compound; space group; theory; electron effective mass [m_0]
In2N5Sc2Y; Cmmm; r2SCAN+rVV10; 0.17
Al3AsSb2; Imm2; DFT (PBEsol); 0.35